First-principles data

## ordered In$_{0.5}$Ga$_{0.5}$Sb$_{0.5}$As$_{0.5}$ (space group #160), (11$\bar{2}$0)-oriented surface, 6.5 Å thick film
PBEsol results
EA: 4.62 eV

## alpha-rhodium sesquioxide, (0001)-oriented surface, 18.7 Å thick film
PBEsol0 results
EA: 3.62 eV

## In3Ga3S2Se4 (space group Cm), sheet, 2 layers
PBEsol+D3(BJ) results
remark: doubtful
EA: 4.18 eV

## CoAlO$_3$ (space group #148), (11$\bar{2}$0)-oriented surface, 7.2 Å thick film
PBEsol results
EA: 5.78 eV

## ordered Sc$_{0.5}$Al$_{0.5}$N (space group #12), (010)-oriented surface, 7.6 Å thick film
PW91 results
EA: 3.16 eV

## Pb$_4$SnSe$_5$ (space group #166), (11$\bar{2}$0)-oriented surface, 8.6 Å thick film
PBEsol results
EA: 3.75 eV

## ordered PbZr$_{0.5}$Ti$_{0.5}$O$_3$ (space group #38), (010)-oriented surface, 4.0 Å thick film
PBE results
EA: 3.41 eV

## PbCdSSe (space group #160), (11$\bar{2}$0)-oriented surface, 8.0 Å thick film
LDA results
EA: 3.68 eV

## Ga3PAs2 (space group P63mc), (10-10) surface, 3.4 Å film
PBEsol results
EA: 3.54 eV

## ordered SnGePI$_{0.5}$Br$_{0.5}$, 2D slab
LDA results
remark: doubtful
EA: 4.71 eV

## TiWAsP (space group Imm2), (010) surface, 6.6 Å film
PBEsol results
EA: 4.61 eV

## Ga2O3 (space group R-3), (11-20) surface, 7.6 Å film
RPBE results
EA: 5.39 eV
experiment: Ga2O3 (C2/m): electron affinity 4 eV